Calculated properties

transition structure for formation of PtClF$_5$ and TiCl$_3$F via gas-phase ligand exchange of PtF$_6$ with TiCl$_4$, triplet path
functional: ωB97X-D3(BJ)
distance between the Pt and F atoms of the bond being broken: 2.74 Å
breaking-bond Pt-F MBO: 0.08
distance between the Ti and Cl atoms of the bond being broken: 2.45 Å
breaking-bond Ti-Cl MBO: 0.59
interatomic distance R(Pt-Cl) of the incipient bond: 3.24 Å
Mayer bond order between the bond-forming Pt and Cl atoms: 0.12

gas-phase ligand-exchange reaction PtCl₂(CO)₂ + SiF₄ → PtClF(CO)₂ + SiClF₃
functional: ωB97X-D3(BJ)
Pt-F distance (new bond, first product): 1.93 Å
Mayer bond order between the newly bonded Pt and F atoms in the first product: 0.66
net atomic charge of Pt in the first product by Hirshfeld partitioning: 0.38 e
Si–Cl internuclear separation for the new bond in the second-listed product: 2.00 Å
second-product Mayer bond order for the newly created Si–Cl bond: 1.28
Hirshfeld charge on Si in the second product: 0.59 e